First-principles data

[DFT-PBEsol] monoclinic PdSb2 (No. 15): theoretical band gap = 0.00 eV; vs expt.: PdSb2 (Pa-3): band gap 0 eV (a metal, no gap)